DFT results

Tl2PbZrS4 (C2/c, No. 15), p-type conduction by HSE06+SOC -> Seebeck coefficient at 600 K (doping 1e+18 per cm³) 468 μV/K, Seebeck coefficient at 600 K (doping 1e+19 per cm³) 274 μV/K, Seebeck coefficient at 600 K (doping 1e+20 per cm³) 114 μV/K, Seebeck coefficient at 600 K (doping 1e+21 per cm³) 56 μV/K
HgAs2O6 (P-31m, No. 162), free carriers (electrons) by r2SCAN+SOC -> Seebeck coefficient at 600 K (doping 1e+18 per cm³) -394 μV/K, Seebeck coefficient at 600 K (doping 1e+19 per cm³) -205 μV/K, Seebeck coefficient at 600 K (doping 1e+20 per cm³) -66 μV/K
Ba3SrGe2 (Ibam, No. 72), p-type conduction by HSE06+SOC -> Seebeck coefficient at 600 K (doping 1e+18 per cm³) 11 μV/K, Seebeck coefficient at 600 K (doping 1e+19 per cm³) 304 μV/K, Seebeck coefficient at 600 K (doping 1e+20 per cm³) 176 μV/K, Seebeck coefficient at 600 K (doping 1e+21 per cm³) 45 μV/K
strontium pyrotantalate (Sr2Ta2O7) (Fd-3m, No. 227), p-type conduction by r2SCAN+SOC -> Seebeck coefficient at 600 K (doping 1e+18 per cm³) 758 μV/K, Seebeck coefficient at 600 K (doping 1e+19 per cm³) 560 μV/K, Seebeck coefficient at 600 K (doping 1e+20 per cm³) 363 μV/K, Seebeck coefficient at 600 K (doping 1e+21 per cm³) 174 μV/K